DFT results

## Ga4AlP5 in Imm2, (100) surface, 3.9 Å film
DFT-PBE results
γ_surf: 0.60 J m-2

## In2GaAlSb4 in R3m, (11-20) surface, 4.6 Å film
DFT-PBE results
γ_surf: 0.32 J m-2